{"formula": "orthorhombic Zr3MoZn2", "sg": "No. 65", "xc": "DFT-r2SCAN", "Debye temperature from elastic wave velocities [K]": 305.9}
{"formula": "monoclinic PdPt5Sn8", "sg": "No. 10", "xc": "DFT-r2SCAN", "average DOS within approximately ±0.4 eV of the Fermi level [states/eV per atom]": 0.306}
{"formula": "Pd4Cu5", "sg": "I4/mmm", "case": "(110) surface, 11.3 Å film", "xc": "DFT-HSE06", "vacuum work function [eV]": 4.64}
{"formula": "tetragonal Pt4Pd4Bi(100)", "sg": "No. 139", "case": "8.5 Å thick", "xc": "DFT-r2SCAN", "surface energy [J m-2]": 1.65}
{"formula": "beta-PtO2(100)", "sg": "No. 58", "case": "8.9 Å thick", "xc": "DFT-r2SCAN", "vacuum work function [eV]": 6.86}
{"formula": "Mn3B2", "sg": "P4/mbm", "case": "(101) surface, 3.8 Å film", "xc": "DFT-HSE06", "remark": "doubtful", "vacuum work function [eV]": 4.11}
{"formula": "monoclinic Mg2Pb3S3Se2", "sg": "No. 12", "case": "As(S) center (next to 3 Mg and 3 Pb), substitution level 1/9", "xc": "DFT-HSE06", "computed largest energy gap near the Fermi level [eV]": 0.726, "computed energy gap between occupied and unoccupied states [eV]": 0.000}
{"formula": "tetragonal Rb2N3I(100)", "sg": "No. 127", "case": "15.5 Å thick", "xc": "r2SCAN+D3(BJ)", "electron affinity [eV]": 0.99}